Compound & Symmetry & Method & Calculated electronic band gap [eV] & experimental value \\
\hline
InGa6As5Sb2 & Imm2 & PBEsol & 0.00 & - \\
Ag3Sn & P6_3/mmc & PBEsol & 0.00 & Ag3Sn (Pmmn): band gap 0 eV (a metal, no gap) \\
Cs2TlPO4 & Imm2 & DD-r²SCANH & 6.57 & - \\
K2MgGeSe2S2 & C2 & r2SCAN & 2.83 & - \\